Computed values

The (114) face of Li₃CuAg₄ (I4/mmm) was studied in r²SCAN, where its surface energy per unit area equals 0.8 J/m^2. Within r²SCAN, the (131) face of Ba₄CaSnSi₈B₄O₂₈ (Fmm2) is found to have a surface energy per unit area of 1.2 J/m^2. Within r2SCAN+rVV10, the (100) face of La₅Ge₃N (I4/mcm) is found to have a surface energy per unit area of 1.0 J/m^2. The (112) face of Hf₃SnO₈ (P-1) was studied in r²SCAN, where its surface energy per unit area equals 1.3 J/m^2. Within r²SCAN, the (001) face of HfCrSi (Pnma) is found to have a surface energy per unit area of 2.5 J/m^2. The (021) face of Pb₁₆Zn₄HfTi₃Nb₈O₄₈ (Cm) was studied in r²SCAN, where its surface energy per unit area equals 0.9 J/m^2. The (010) face of wolframite indium orthotantalate (P2/c) was studied in r²SCAN, where its surface energy per unit area equals 1.0 J/m^2. The (10-1) face of Hg₈Zn₃CoTe₁₂ (P1) was studied in r2SCAN+rVV10 (remark: may be polar), where its surface energy per unit area equals 0.4 J/m^2. The (100) face of Mg₁₅CrS₁₆ (I4/mmm) was studied in r²SCAN, where its surface energy per unit area equals 0.5 J/m^2. Within r2SCAN+rVV10, the (100) face of Ti₃Ge (I-4) is found to have a surface energy per unit area of 2.1 J/m^2. The (11-1) face of ordered Sc₀.₂₅Ga₀.₇₅N (Cm) was studied in r²SCAN, where its surface energy per unit area equals 1.6 J/m^2. Within r²SCAN, the (001) face of Ca₅Zr₃F₂₂ (P2₁2₁2) is found to have a surface energy per unit area of 0.5 J/m^2.